First-principles data

| Compound | Space group | Functional | Result |
|---|---|---|---|
| Zr6C5N | C2/m | r²SCAN | C11 479 GPa; C12 114 GPa; C13 118 GPa; C22 479 GPa; C23 118 GPa; C33 474 GPa |
| C8H13NO5S | Cmc21 | r2SCAN+rVV10 | band gap pressure coefficient -113 meV/GPa; calculated V(dE_g/dV) 1.50 eV; calculated change in the smallest direct energy gap per unit volumetric strain 1.27 eV; bulk modulus (K) 13.3 GPa |
| Li3IrF7 | Cm | HSE | calculated band gap 2.1 eV |
| BaSrMgAg | F-43m | r²SCAN | ħω_p (intraband, unscreened) 3.98 eV; lowest bulk plasmon energy 8.01 eV; opaque-surface solar absorptance α_sol 41 %; T_lum (film thickness 10 nm) 37 %; mean interband ε″ (800–2500 nm) 20 |